First-principles data

## silicon (Si) (Fd-3m, No. 227), decohesion at a (111) layer of tellurium atoms substituting for silicon, Γ_Te = 1.95 nm⁻² (1 per 4 primitive 2D cells), cell charge q = 0, cleaved between atomic planes spaced by 2.36 Å
r2SCAN+rVV10 on r2SCAN geometries results
remark: not checked against measurements
change in the rigid work of separation per Te atom (from the pure crystal's): -2.63 eV
peak traction (in rigid separation, estimated at r2SCAN's peak opening): 17.5 GPa
relative change in the peak traction (from the pure crystal's, estimated at r2SCAN's peak opening): -23.0 %

## gas-phase reaction Zr(NMe2)3(SMe) → Zr(NMe2)3 + SMe
CCSD(T)//PBE0-D3(BJ) results
remark: not checked against measurements
bond dissociation enthalpy at 298 K: 371.3 kJ/mol

## ordered Hf0.5Zr0.5O2 (Pc, No. 7), hafnium–oxygen divacancy (Vac(Hf)–Vac(O)), polar orthorhombic phase, Hf and Zr in alternate (001) planes, charge -1, spin 1/2, on the O site with 2 Hf and 1 Zr at a mean 2.11 Å, about C1 symmetry, nucleus: Zr with 7 O at 2.10 to 2.25 Å, 2.1 Å from the atom with the most spin
r2SCAN on HSE06 geometries results
remark: this charge is never the stable one
quadrupole coupling eQVzz/h of ⁹¹Zr: -28.6 MHz
net spin on the atom (in its Voronoi cell): -0.007 electrons

## reaction Ru(C2H5)Cp(CO)2* → Ru(C2H5)Cp(CO)* + CO* on Ru(0001) precovered with 3.1 C2H5 per nm², surface cell area 1.59 nm²
harmonic transition-state theory on RPBE//rev-vdW-DF2 results
remark: the barrier may be too high, as the path starts above the reactants' lowest state; may be too fast, as any rise to the separated fragments isn't counted
log10 of the reaction probability per collision from the gas (300 °C, if the layer doesn't block it): -12.0

## gaseous Fe(CO)3(NH3), name: amminetricarbonyliron
B2GP-PLYP-D3(BJ)//ωB97X-D3(BJ) results
remark: not checked against measurements; spin-contaminated; a ground state's spin is unsure
adiabatic ionization energy: 6.31 eV

## CH2CHCH2* + O* → CH2CHCH* + OH* step on the (211) surface of Ir
r2SCAN+rVV10//rev-vdW-DF2 results
remark: the same calculation in rev-vdW-DF2 missed its lab check
activation barrier from the separately adsorbed reactants: 1.88 eV

## Ga0.75Sc0.25N with 8.33% cation-site In doping in the layered-hexagonal (h-BN-type) phase, layers held planar, fully relaxed Ga32Sc12In4N48 supercell, one special quasi-random structure
HSE06 on r2SCAN+rVV10 geometries results
remark: not checked against measurements
highest filled level relative to the wurtzite phase's (aligned at the anions): 0.72 eV
lowest empty level relative to the wurtzite phase's (aligned at the anions): 0.00 eV

## tungsten (W) (Im-3m, No. 229), self-supporting film (orientation (110), thickness 2.92 nm), 13 monolayers
DFT-r2SCAN results
density of states at the Fermi level: 0.478 states/(eV atom)

## monoclinic hafnium oxide, C-F pair (C(O)–F(O)), charge 0, spin 1/2, on the O site with 4 Hf at a mean 2.20 Å and the O site with 3 Hf at a mean 2.08 Å, about C1 symmetry, nucleus: C with 4 Hf at 2.18 to 2.24 Å, part of the defect and with the most spin
DFT-HSE06 results
remark: this charge is never the stable one
isotropic ¹³C hyperfine coupling a: 20.7 MHz
axial ¹³C hyperfine coupling b (A∥ = a + 2b): 58.0 MHz
net spin on the atom (in its Voronoi cell): 0.683 electrons
net s spin on the atom (in its PAW sphere): 0.014 electrons
net p spin on the atom (in its PAW sphere): 0.335 electrons

## gaseous InH(OH), name: hydrido(hydroxo)indium
ωB97M-V without VV10//ωB97X-D3(BJ) results
dipole moment: 2.11 D

## clean Cu(111), RuO4 adsorbed on a full inhibitor layer of pivalic acid (bound by tBuCOOH → C5H9O2* + ½ H2; 3.4 per nm²), less one molecule per cell,, 1.48 nm² supercell
transition-state theory on optB88-vdW//r2SCAN+rVV10 results
remark: not checked against measurements; the inhibitors move aside, over an unknown barrier; with estimated vibrations
Arrhenius activation energy of molecular desorption (250 °C): 3.19 eV
log10 of the rate constant of molecular desorption in s⁻¹ (150 °C): -21.0
log10 of the rate constant of molecular desorption in s⁻¹ (250 °C): -13.7
log10 of the rate constant of molecular desorption in s⁻¹ (350 °C): -8.8

## Ga–P oxidation by Br2(aq) in GaP modeled as the GaCl2(H2O)-PH2 cluster, 3 extra explicit H2O, [etchant] = 1 M, multistep oxidation pathway
PBE0-D3(BJ)/SMD//B3LYP-D4 results
remark: this method missed its lab check; the change with temperature is unreliable; the metal has fewer neighbors than in many solids, so may react far more easily than its film; the metal may hold too few waters; ωB97M-V's barriers on metals are below measured ones
log10 of the Eyring rate per bond in s⁻¹ (80 °C, 1 mol/L of etchant): 9.5

## clean Mo(110), reaction Mo(NtBu)2(NMe2)2 → Mo(NtBu)(NMe2)2* + NtBu* (Mo(NtBu)2(NMe2)2 = bis(tert-butylimido)bis(dimethylamido)molybdenum) at a full inhibitor layer of 3-hexyne (bound by hexyne → C6H9* + ½ H2; 3.3 per nm²), less one molecule per cell,, 1.54 nm² supercell
rev-vdW-DF2//r2SCAN+rVV10 results
remark: not checked against measurements; a higher saddle may lie on the way; from a constrained structure, not a true saddle; the inhibitors move aside, over an unknown barrier
transition-state energy (relative to the separated reactants): 2.53 eV
activation barrier (from the adsorbed state): 3.31 eV
shift of the transition-state energy by the inhibitor (inhibited less uninhibited surface, each at its best site): 6.73 eV

## gaseous TaHCl, name: chlorohydridotantalum
ωB97X-D3(BJ) results
remark: a ground state's spin is unsure
Hirshfeld charge on the Ta atom: 0.35 e
Hirshfeld charge on the H atom: -0.17 e
Hirshfeld charge on the Cl atom: -0.18 e
Hirshfeld spin population on the Ta atom: 2.92
Hirshfeld spin population on the H atom: 0.03
Hirshfeld spin population on the Cl atom: 0.05

## wurtzite Al0.67Sc0.33N doped with 16.7% La on the cation sites, stress-free, one Al24Sc16La8N48 SQS, homogeneous ferroelectric reversal along the path through the layered-hexagonal nonpolar reference
r2SCAN+rVV10 results
remark: not checked against measurements
switching barrier: 150.9 meV per formula unit
energy of the reversed state relative to the start, with the dopants left in place: 2.8 meV per formula unit
spontaneous polarization (half the charge switched along c): 95.9 μC/cm²

## charge-compensated Al/Ge co-doped polar orthorhombic HfO2 (Pca2_1) with Al on 12.5% and Ge on 6.25% of cation sites and vacancies on 3.12% of O sites, fully relaxed Hf26Al4Ge2O62 supercell, one special quasi-random structure
DFT-HSE06 results
remark: not checked against measurements; the polar phase is strongly distorted
mean optical permittivity: 4.20

## F_O in the TaC(001)/m-HfO2(001)/TaC(001) stack, 2.1 Å from the terminating plane of the electrode at interface 1, local bonding 2 Hf + 1 Ta, density per area 7.5×10¹³ cm⁻²
DFT-PBEsol results
remark: one site in one model; only metastable here; not checked against measurements
formation energy at the electrode's Fermi level (against F2 molecules and O2 molecules): 0.51 eV

## F dopant at the O site of amorphous In-Ga-O with cation ratio In:Ga = 1:1, at the oxygen site bound to gallium at 1.82 and 2.01 Å and to indium at 2.16 and 2.20 Å prior to defect formation
HISS results
remark: a learned potential made the glass; not checked against measurements; one site in one model
transition level below conduction band (+1/-1): -0.81 eV

## polar orthorhombic (Pca21) ZrO2 with Ca on 3.12% of the cation sites and compensating vacancies on 1.56% of the O sites, clamped to the polar phase's (111) plane at -2% biaxial strain, in its own lowest orientation, one quasi-random Zr31CaO63 cell
DFT-PBEsol results
remark: not checked against measurements
shortest edge of the pseudocubic cell: 5.024 Å
middle edge of the pseudocubic cell: 5.061 Å
longest edge of the pseudocubic cell: 5.214 Å

## EtSH adsorbed on α-cristobalite SiO2(101) with 4.9 single silanols per nm², 0.61 intact molecules per nm²
RPA@PBEsol//r2SCAN+rVV10 results
remark: the same calculation in CCSD(T)-corrected RPA+rSE missed its lab check
adsorption energy (negative if bound): -0.47 eV

## tetragonal rutile tin dioxide, Cl substitutional on O, best-case growth conditions for incorporation, μ_Cl = -1.71 eV and μ_O = -2.81 eV with the elemental standard states as zero
r2SCAN with HSE06 band edges results
remark: not converged with the cell's size; not checked against measurements
formation energy with Fermi level at valence band top (charge +1): -0.17 eV
formation energy with Fermi level in mid gap: 1.26 eV

## clean TiN(100) surface, reaction Hf(NMe2)4 → C8H23HfN4* + H* (by C-H scission, on the surface's metal atoms; Hf(NMe2)4 = tetrakis(dimethylamido)hafnium), surface cell area 1.16 nm², p = 10 Pa
transition-state theory on r2SCAN+rVV10 results
remark: this method missed its lab check on sticking probabilities; assumes that the H is carried off; crowded by its periodic images
log10 of the net rate per site in s⁻¹, ignoring competing reactions (150 °C): 2.5
log10 of the net rate per site in s⁻¹, ignoring competing reactions (250 °C): 3.9
log10 of the net rate per site in s⁻¹, ignoring competing reactions (350 °C): 4.0
log10 of the net rate per site in s⁻¹, ignoring competing reactions (450 °C): 4.0

## amorphous In-Ga-Zn oxide (In:Ga:Zn = 3:1:2), O atom (of a hydroxyl; neighbours In at 2.17 Å (which has 6 O), In at 2.19 Å (5 O); H at 0.981 Å; 0.98 Å from the defect) at interstitial H (charge -1; as a hydroxyl; nearest metals In at 2.6 Å, In at 2.7 Å, In at 3.0 Å, In at 3.0 Å and In at 3.1 Å)
DFT-r2SCAN results
remark: not checked against measurements; a learned potential made the glass; the structure isn't a minimum in HSE06; it may ionize in a larger cell; metals trap two of the electrons, and in HSE06 such forms are almost never as stable as charge +1; includes a lasting rearrangement of the glass; without the cell's charged background, about 0.2 eV higher per unit of positive charge; with the core hole its sign may differ
initial-state O 1s binding-energy shift (relative to its element's mean in the defect-free film): 0.47 eV
initial-state O 1s binding-energy shift (relative to the same atom without the defect): 0.31 eV

## monoclinic gallium oxide, Cu substitutional on Ga, charge +1, spin 3/2, on the Ga site with 6 O at a mean 2.00 Å, about Cs symmetry, nucleus: O with 3 Ga at 1.89 to 2.04 Å, 3.24 Å from the atom with the most spin
DFT-HSE06 results
net p spin on the atom (in its PAW sphere): 0.301 electrons